DFT results

r2SCAN+U run on BaCr2O4 (Pmmn, No. 59) finished: bulk-to-shear modulus ratio = 2.53, longitudinal acoustic velocity = 6.05 km s⁻¹, transverse wave speed cT = 3.08 km s⁻¹, average sound velocity = 3.45 km s⁻¹, Debye temp. = 432 K, minimum lattice thermal conductivity κ_min = 1.2 W m⁻¹ K⁻¹
r2SCAN+rVV10 run on YPTeSe3 (P-1, No. 2) finished: bulk-to-shear modulus ratio = 2.45, longitudinal acoustic velocity = 2.86 km s⁻¹, transverse wave speed cT = 1.47 km s⁻¹, average sound velocity = 1.65 km s⁻¹, Debye temp. = 162 K, minimum lattice thermal conductivity κ_min = 0.35 W m⁻¹ K⁻¹
r2SCAN+rVV10 run on C18H4CuF10N2O4 (P-1, No. 2) finished: bulk-to-shear modulus ratio = 2.59, longitudinal acoustic velocity = 3.29 km s⁻¹, transverse wave speed cT = 1.66 km s⁻¹, average sound velocity = 1.86 km s⁻¹, Debye temp. = 247 K, minimum lattice thermal conductivity κ_min = 0.73 W m⁻¹ K⁻¹
r2SCAN run on V3Zn2C (P4132) (remark: metallic, and in good metals electrons carry most of the heat) finished: bulk-to-shear modulus ratio = 1.59, longitudinal acoustic velocity = 7.28 km s⁻¹, transverse wave speed cT = 4.26 km s⁻¹, average sound velocity = 4.72 km s⁻¹, Debye temp. = 616 K, minimum lattice thermal conductivity κ_min = 1.7 W m⁻¹ K⁻¹
r2SCAN+U run on MgW4O12 (P1, No. 1) finished: bulk-to-shear modulus ratio = 1.41, longitudinal acoustic velocity = 5.25 km s⁻¹, transverse wave speed cT = 3.17 km s⁻¹, average sound velocity = 3.50 km s⁻¹, Debye temp. = 453 K, minimum lattice thermal conductivity κ_min = 1.2 W m⁻¹ K⁻¹
r2SCAN run on NiPtZn (Cm, No. 8) (remark: metallic, and in good metals electrons carry most of the heat) finished: bulk-to-shear modulus ratio = 2.83, longitudinal acoustic velocity = 4.61 km s⁻¹, transverse wave speed cT = 2.26 km s⁻¹, average sound velocity = 2.54 km s⁻¹, Debye temp. = 321 K, minimum lattice thermal conductivity κ_min = 0.92 W m⁻¹ K⁻¹
r2SCAN run on TiTa3B8 (P6/mmm, No. 191) (remark: metallic, and in good metals electrons carry most of the heat) finished: bulk-to-shear modulus ratio = 1.30, longitudinal acoustic velocity = 7.64 km s⁻¹, transverse wave speed cT = 4.70 km s⁻¹, average sound velocity = 5.19 km s⁻¹, Debye temp. = 744 K, minimum lattice thermal conductivity κ_min = 2.2 W m⁻¹ K⁻¹
r2SCAN run on Ag2HgGeS4 (Pc, No. 7) finished: bulk-to-shear modulus ratio = 3.78, longitudinal acoustic velocity = 3.73 km s⁻¹, transverse wave speed cT = 1.65 km s⁻¹, average sound velocity = 1.86 km s⁻¹, Debye temp. = 194 K, minimum lattice thermal conductivity κ_min = 0.48 W m⁻¹ K⁻¹
r2SCAN run on HfPd2Ag (P4/mmm) (remark: metallic, and in good metals electrons carry most of the heat) finished: bulk-to-shear modulus ratio = 2.75, longitudinal acoustic velocity = 4.36 km s⁻¹, transverse wave speed cT = 2.16 km s⁻¹, average sound velocity = 2.42 km s⁻¹, Debye temp. = 281 K, minimum lattice thermal conductivity κ_min = 0.73 W m⁻¹ K⁻¹
r2SCAN run on Ti2IrPdCu2In2 (P-4m2, No. 115) (remark: metallic, and in good metals electrons carry most of the heat) finished: bulk-to-shear modulus ratio = 4.60, longitudinal acoustic velocity = 4.52 km s⁻¹, transverse wave speed cT = 1.86 km s⁻¹, average sound velocity = 2.10 km s⁻¹, Debye temp. = 250 K, minimum lattice thermal conductivity κ_min = 0.73 W m⁻¹ K⁻¹
r2SCAN run on V6WMn2 (C2/m, No. 12) (remark: metallic, and in good metals electrons carry most of the heat) finished: bulk-to-shear modulus ratio = 3.22, longitudinal acoustic velocity = 6.18 km s⁻¹, transverse wave speed cT = 2.90 km s⁻¹, average sound velocity = 3.26 km s⁻¹, Debye temp. = 415 K, minimum lattice thermal conductivity κ_min = 1.2 W m⁻¹ K⁻¹
r2SCAN+U run on CrMoF6 (R-3) finished: bulk-to-shear modulus ratio = 1.06, longitudinal acoustic velocity = 4.16 km s⁻¹, transverse wave speed cT = 2.69 km s⁻¹, average sound velocity = 2.96 km s⁻¹, Debye temp. = 376 K, minimum lattice thermal conductivity κ_min = 0.97 W m⁻¹ K⁻¹